Computed values

The (102) face of Cu2GaAlTe4 (I-4) was studied in r2SCAN+rVV10, where its surface energy equals 0.6 J/m2.
The (101) face of ScAsS (P4/nmm) was studied in r2SCAN+rVV10, where its surface energy equals 0.8 J/m2.
The (10-11) face of Pb2TeSe (R-3m) was studied in r2SCAN+rVV10, where its surface energy equals 0.5 J/m2.
Within DFT (r2SCAN), the (010) face of CoTh3Te2 (Cmcm) is found to have a surface energy of 0.7 J/m2.